When the (101) surface plane of Ge2SiSn (space group I-42d, #122) (outermost layer half a layer of Ge, subsurface Sn) is calculated with r²SCAN, the surface energy per unit area is 1.07 J/m^2.
We ran r²SCAN on the (102) surface of SrCuSF (space group P4/nmm) (ending in CuF over SrS) and found that its surface energy per unit area is 0.55 J/m^2.
We ran r²SCAN on the (0001) surface plane of Ge3V5 (space group P63/mcm, #193) (outermost layer half a layer of V, subsurface V3Ge3) and found that its surface energy per unit area is 1.70 J/m^2.
When the (100) surface plane of Cd4MgTe5 (space group I-4m2, #119) (outermost layer Cd4MgTe5, subsurface Cd4MgTe5) is calculated with r²SCAN+rVV10, the surface energy per unit area is 0.39 J/m^2.
We ran r²SCAN on the (001) surface plane of NbPtSi (space group Pnma, #62) (outermost layer Nb, subsurface Si) and found that its surface energy per unit area is 2.32 J/m^2.
When the (001) surface of tetragonal Mo2B (space group I4/mcm) (ending in half a plane of B over 2 Mo) is calculated with r²SCAN, the surface energy per unit area is 3.00 J/m^2.
We ran r²SCAN on the (010) surface of MgTi4N5 (space group Immm) (ending in MgTi4N5 over MgTi4N5) and found that its surface energy per unit area is 1.43 J/m^2.
We ran r²SCAN on the (100) surface plane of BiNbTi2 (space group P4/mmm, #123) (outermost layer half a layer of Ti, subsurface NbBi) and found that its surface energy per unit area is 1.76 J/m^2.
We ran r²SCAN on the (100) surface plane of body-centered cubic silver orthophosphate (outermost layer half a layer of Ag, subsurface 2 O) and found that its surface energy per unit area is 0.52 J/m^2.
We ran r²SCAN on the (011) surface of SrErCuS3 (space group Cmcm) (ending in Cu over S) and found that its surface energy per unit area is 0.61 J/m^2.
When the (100) surface plane of orthorhombic distrontium silicide (outermost layer Sr, subsurface Sr and 2 Si) is calculated with r²SCAN, the surface energy per unit area is 0.63 J/m^2.
We ran r²SCAN on the (10-10) surface plane of Cs2F6Tc (space group P-3m1, #164) (outermost layer Cs, subsurface F) and found that its surface energy per unit area is 0.21 J/m^2.
We ran r²SCAN+rVV10 on the (20-1) surface plane of C6H2Cl3OTl (space group C2/c, #15) (outermost layer Cl, subsurface TlHOCl) and found that its surface energy per unit area is 0.19 J/m^2.
When the (111) surface plane of thenardite-type cadmium orthosilicate (outermost layer Cd, subsurface O) is calculated with r²SCAN, the surface energy per unit area is 0.82 J/m^2.
When the (101) surface plane of BaLa2N6Ta2 (space group I4/mmm, #139) (outermost layer TaN, subsurface N) is calculated with r²SCAN, the surface energy per unit area is 1.05 J/m^2.
We ran r²SCAN on the (101) surface plane of Ba2CuO3 (space group Immm, #71) (outermost layer Ba, subsurface O) (remark: The ionisation energy lies outside the usual range, so it may be wrong) and found that its surface energy per unit area is 0.98 J/m^2.
When the (110) surface of ThSb (space group Fm-3m) (ending in ThSb over ThSb) is calculated with r²SCAN+rVV10, the surface energy per unit area is 1.37 J/m^2.
We ran r²SCAN on the (100) surface plane of Be2GeO7Y2 (space group P-421m, #113) (outermost layer O, subsurface Y) and found that its surface energy per unit area is 1.30 J/m^2.
We ran r²SCAN+rVV10 on the (10-10) surface plane of cadmium sulphide (space group P63mc, #186) (outermost layer half a layer of CdS, subsurface CdS) and found that its surface energy per unit area is 0.78 J/m^2.
When the (100) surface plane of MnP-type molybdenum monoarsenide (space group Pnma, #62) (outermost layer As, subsurface Mo) is calculated with r²SCAN, the surface energy per unit area is 1.71 J/m^2.
We ran r²SCAN on the (101) surface plane of Ag2Ca (space group Imma, #74) (outermost layer Ca, subsurface 2 Ag) and found that its surface energy per unit area is 0.96 J/m^2.
When the (111) surface of Sr2MnTiO6 (space group Fm-3m) (ending in half a plane of Mn over SrO3) is calculated with r²SCAN+U, the surface energy per unit area is 1.97 J/m^2.
We ran r²SCAN on the (001) surface plane of AgMnS2 (space group C2/m, #12) (outermost layer half a layer of Ag, subsurface S) and found that its surface energy per unit area is 0.89 J/m^2.
We ran r²SCAN+rVV10 on the (001) surface plane of GeIn2Se (space group I-42d, #122) (outermost layer half a layer of In, subsurface GeSe) and found that its surface energy per unit area is 0.75 J/m^2.